First-principles data

BaGd4Si3O13 (P63), site: Gd1; r²SCAN+U ΔSCF; Stokes shift of the Ce³⁺ emission: 0.35 eV
La12OCl34 (Pm), site: La5; r²SCAN+U ΔSCF; Stokes shift of the Ce³⁺ emission: 0.11 eV
BaCaSiO4 (Pnma); r²SCAN+U ΔSCF; Stokes shift of the Ce³⁺ emission: 0.41 eV
KYSiS4 (P21); PBEsol ΔSCF; Stokes shift of the Ce³⁺ emission: 0.31 eV